Computed values

| Compound | Symmetry | System | Theory | Remark | Result |
|---|---|---|---|---|---|
| CoNi3Si4 | R3 | Al substituting for Si (next to 1 Co, 6 Ni and 6 Si), 12.5% Al | r2SCAN | doubtful: the average over energy may be far from the value at the Fermi level itself, and can even change the other way | density of states within about 0.4 eV of the Fermi level 0.284 states/eV per atom |
| Os2ThB2 | Fddd | - | r2SCAN | - | density of states within about 0.4 eV of the Fermi level 0.308 states/eV per atom |
| Fe2Li2CS | P4mm | - | PBEsol | doubtful | density of states within about 0.4 eV of the Fermi level 0.478 states/eV per atom |
| PtSrAs | P63/mmc | - | LDA | - | density of states within about 0.4 eV of the Fermi level 0.557 states/eV per atom |
| In2CaSi2 | P2 | As_{Si} center (5-fold site), 1 in 12 | PBE | - | density of states within about 0.4 eV of the Fermi level 0.196 states/eV per atom |
| WO2 | P21/c | - | r2SCAN | - | density of states within about 0.4 eV of the Fermi level 0.179 states/eV per atom |
| ZrMo3Te8 | Pm | - | optB88-vdW | - | density of states within about 0.4 eV of the Fermi level 0.538 states/eV per atom |
| Hg3Li | P63/mmc | Mg_{Li} center, under +1.2% of biaxial strain in the (0001) plane, 25% Mg | LDA | doubtful | density of states within about 0.4 eV of the Fermi level 0.247 states/eV per atom |
| ZrHfCo4Si4 | P4/mmm | - | PBE | - | density of states within about 0.4 eV of the Fermi level 0.580 states/eV per atom; shear modulus (Hill average) 108.4 GPa; Young's modulus (Hill average) 272.8 GPa; elastic constant C11 306.6 GPa; elastic constant C12 123.3 GPa; elastic constant C13 126.5 GPa |
| TiW2HfSi4 | Pmm2 | - | LDA | - | density of states within about 0.4 eV of the Fermi level 0.475 states/eV per atom |
| AlB2-type TiB2 | P6/mmm | C_{i}^0 center, 24-atom cell | rSCAN | - | density of states within about 0.4 eV of the Fermi level 0.175 states/eV per atom |
| ThReB4 | Cmmm | W substituting for Re, 1 in 4 | r2SCAN | - | density of states within about 0.4 eV of the Fermi level 0.275 states/eV per atom |